Simulation summary

Crystal, Space group, Functional, Result
MgIn₂F₈, C2/m, r²SCAN, electron band mass 0.52 m₀
MnPd2Cu3, Fddd, r²SCAN, ΔH_f -0.2 eV atom⁻¹